With r2SCAN, we obtain for Ir-193 Moessbauer spectrometry of Sr3Ir4Sn13 in Pm-3n, cubic an electric quadrupole splitting at the iridium nucleus of 0.92 mm/s, a Vzz(Ir) of 5.99 ×10²¹ V/m² and a ηQ(Ir) of 0.00.

Calculations on Au-197 Moessbauer spectrometry of SmAuSn in P63mc, hexagonal with r2SCAN yield an electric quadrupole splitting at the gold nucleus of 0.60 mm/s, a Vzz(Au) of 5.70 ×10²¹ V/m² and a ηQ(Au) of 0.00.

Calculations on Ir-193 Moessbauer spectrometry of Sr3Ir2In3 in Cmcm, orthorhombic with r2SCAN yield an electric quadrupole splitting at the iridium nucleus of -1.63 mm/s, a Vzz(Ir) of -10.5 ×10²¹ V/m² and a ηQ(Ir) of 0.23.

With r2SCAN+rVV10, we obtain for Ir-193 Moessbauer spectrometry of IrCl6F2 in P21/c, monoclinic an electric quadrupole splitting at the iridium nucleus of -3.97 mm/s, a Vzz(Ir) of -24.2 ×10²¹ V/m² and a ηQ(Ir) of 0.62.

With r2SCAN, we obtain for Ir-193 Moessbauer spectrometry of Hf3Ir2Ga3 in P-62m, hexagonal an electric quadrupole splitting at the iridium nucleus of 3.72 mm/s, a Vzz(Ir) of 24.1 ×10²¹ V/m² and a ηQ(Ir) of 0.00.

Calculations on Au-197 Moessbauer spectrometry of ordered Cs0.5Rb0.5AuSe in Amm2, orthorhombic with r2SCAN+rVV10 yield an electric quadrupole splitting at the gold nucleus of -5.23 mm/s, a Vzz(Au) of -49.2 ×10²¹ V/m² and a ηQ(Au) of 0.12.

Calculations on Au-197 Moessbauer spectrometry of Pd8Au2In in C2/m, monoclinic with r2SCAN yield an electric quadrupole splitting at the gold nucleus of 0.09 mm/s, a Vzz(Au) of 0.80 ×10²¹ V/m² and a ηQ(Au) of 0.33.

With r2SCAN, we obtain for the 193Ir Mössbauer spectrum of Ba2IrO6 in P63mc an electric quadrupole splitting at the iridium nucleus of 0.38 mm/s, a Vzz(Ir) of 2.44 ×10²¹ V/m² and a ηQ(Ir) of 0.00.

With r2SCAN, we obtain for the 193Ir Mössbauer spectrum of Sc11Ir4In9 in Cmmm an electric quadrupole splitting at the iridium nucleus of 4.60 mm/s, a Vzz(Ir) of 27.1 ×10²¹ V/m² and a ηQ(Ir) of 0.80.

Calculations on Ir-193 Moessbauer spectrometry of BaMgIr in P4/nmm, tetragonal with r2SCAN yield an electric quadrupole splitting at the iridium nucleus of -1.10 mm/s, a Vzz(Ir) of -7.14 ×10²¹ V/m² and a ηQ(Ir) of 0.00.

With r2SCAN, we obtain for Ir-193 Moessbauer spectrometry of CaIr4Ge2 in P42/mnm, tetragonal an electric quadrupole splitting at the iridium nucleus of -2.14 mm/s, a Vzz(Ir) of -13.9 ×10²¹ V/m² and a ηQ(Ir) of 0.03.

With r2SCAN, we obtain for Au-197 Moessbauer spectrometry of Au2ZrSn in P4/mmm, tetragonal an electric quadrupole splitting at the gold nucleus of 0.77 mm/s, a Vzz(Au) of 6.83 ×10²¹ V/m² and a ηQ(Au) of 0.65.

With r2SCAN, we obtain for the 197Au Mössbauer spectrum of NbCoAuZn in P4mm an electric quadrupole splitting at the gold nucleus of -1.20 mm/s, a Vzz(Au) of -11.3 ×10²¹ V/m² and a ηQ(Au) of 0.00.

Calculations on Ir-193 Moessbauer spectrometry of Ba3IrO6 in Fm-3m, cubic with r2SCAN yield an electric quadrupole splitting at the iridium nucleus of 0.00 mm/s, a Vzz(Ir) of 0.028 ×10²¹ V/m² and a ηQ(Ir) of 0.00.

Calculations on Au-197 Moessbauer spectrometry of TiNbAuGa in Pmmm, orthorhombic with r2SCAN yield an electric quadrupole splitting at the gold nucleus of -2.86 mm/s, a Vzz(Au) of -24.4 ×10²¹ V/m² and a ηQ(Au) of 0.81.

With r2SCAN, we obtain for the 197Au Mössbauer spectrum of Ba3AuIn in Fmmm an electric quadrupole splitting at the gold nucleus of 0.50 mm/s, a Vzz(Au) of 4.07 ×10²¹ V/m² and a ηQ(Au) of 1.

With r2SCAN, we obtain for Ir-193 Moessbauer spectrometry of LiAc2IrO6 in P21/c, monoclinic an electric quadrupole splitting at the iridium nucleus of 3.80 mm/s, a Vzz(Ir) of 21.8 ×10²¹ V/m² and a ηQ(Ir) of 0.92.

Calculations on Ir-193 Moessbauer spectrometry of Ni3IrB2 in C2/m, monoclinic with r2SCAN yield an electric quadrupole splitting at the iridium nucleus of 2.80 mm/s, a Vzz(Ir) of 16.6 ×10²¹ V/m² and a ηQ(Ir) of 0.76.

With r2SCAN, we obtain for Ir-193 Moessbauer spectrometry of Lu5Ir2 in C2/c, monoclinic an electric quadrupole splitting at the iridium nucleus of 2.91 mm/s, a Vzz(Ir) of 17.8 ×10²¹ V/m² and a ηQ(Ir) of 0.59.

Calculations on Au-197 Moessbauer spectrometry of La3Mg3AuTl2 in P-62m, hexagonal with r2SCAN yield an electric quadrupole splitting at the gold nucleus of -0.74 mm/s, a Vzz(Au) of -6.97 ×10²¹ V/m² and a ηQ(Au) of 0.00.

Calculations on Au-197 Moessbauer spectrometry of BaAu2GeSe4 in I222, orthorhombic with r2SCAN+rVV10 yield an electric quadrupole splitting at the gold nucleus of -4.17 mm/s, a Vzz(Au) of -39.3 ×10²¹ V/m² and a ηQ(Au) of 0.08.

With r2SCAN, we obtain for Au-197 Moessbauer spectrometry of Mg4Pd7Au in P-1, triclinic an electric quadrupole splitting at the gold nucleus of 1.49 mm/s, a Vzz(Au) of 13.6 ×10²¹ V/m² and a ηQ(Au) of 0.41.

With r2SCAN, we obtain for Au-197 Moessbauer spectrometry of CuAuZn3 in P21/m, monoclinic an electric quadrupole splitting at the gold nucleus of 1.53 mm/s, a Vzz(Au) of 13.8 ×10²¹ V/m² and a ηQ(Au) of 0.55.

With r2SCAN, we obtain for Au-197 Moessbauer spectrometry of CaAu4Sb in F-43m, cubic an electric quadrupole splitting at the gold nucleus of -2.80 mm/s, a Vzz(Au) of -26.4 ×10²¹ V/m² and a ηQ(Au) of 0.00.